First-principles data

| Formula | Case | Functional | Remark | Result |
|---|---|---|---|---|
| (10-10) face of β-Si₃N₄, initially adsorbate-free, following HCl uptake of 3.0 molecules/nm² | reaction HCl(g) → HCl(surface, split or whole), 1.32 nm² slab cell | (RPA+rSE)@PBEsol//r2SCAN+rVV10 | not checked against measurements; a rebuilt layer, which a real surface needn't reach | coverage-averaged reaction energy, 0 → this coverage -4.01 eV |
| initially clean Al(111) after adsorption of 1.2 H atoms per nm² | reaction H(g) → H(surface), 0.83 nm² slab cell | RPBE//r2SCAN+rVV10 | r2SCAN+rVV10 missed its lab check | coverage-averaged reaction energy, 0 → this coverage -1.93 eV |
| initially bare Si(100), with buckled dimers (p(2×2)), after adsorbing 3.4 HBr per nm² | reaction HBr(g) → HBr(surface, split or whole), 1.18 nm² cell | RPBE//r2SCAN+rVV10 | r2SCAN+rVV10 missed its lab check on metals | coverage-averaged reaction energy, 0 → this coverage -2.44 eV; avg. reaction energy, initial coverage 1.7 nm⁻², final coverage as stated -2.48 eV |
| hydroxylated m-HfO₂(-111) [2.3 terminal + 2.3 bridging OH nm⁻², 0.8 OH nm⁻² → Cl] | reaction OH(surface) + HCl(g) → Cl(surface) + H2O(g), 1.31 nm² slab cell | rev-vdW-DF2//r2SCAN+rVV10 | not checked against measurements | coverage-averaged reaction energy, 0 → this coverage -0.44 eV |
| initially bare Cu(110), after adsorbing 5.6 Br per nm² | reaction Br(g) → Br(surface), 0.72 nm² cell | RPBE//r2SCAN+rVV10 | r2SCAN+rVV10 missed its lab check | coverage-averaged reaction energy, 0 → this coverage -2.73 eV |
| α-cristobalite SiO₂(101) precovered with 4.9 F/nm², with 0.6 O/nm² each then replaced by 2 F | reaction O(surface) + 2 HF(g) → 2 F(surface) + H2O(g), 1.63 nm² slab cell | RPBE//r2SCAN+rVV10 | not checked against measurements | coverage-averaged reaction energy, 0 → this coverage -0.63 eV |
| initially clean w-ZnO(10-10) with 4.5 × 10¹⁴ adsorbed H atoms/cm² | reaction 1/2 H2(g) → H(surface), 1.34 nm² slab cell | rev-vdW-DF2//r2SCAN+rVV10 | not checked against measurements | coverage-averaged reaction energy, 0 → this coverage -0.24 eV; avg. reaction energy, initial coverage 1.5 nm⁻², final coverage as stated -0.23 eV |
| initially clean Mo(110) after adsorption of 7.2 F atoms per nm² | reaction HF(g) → F(surface) + 1/2 H2(g), 0.84 nm² slab cell | r2SCAN+rVV10 | this method missed its lab check | coverage-averaged reaction energy, 0 → this coverage -1.57 eV |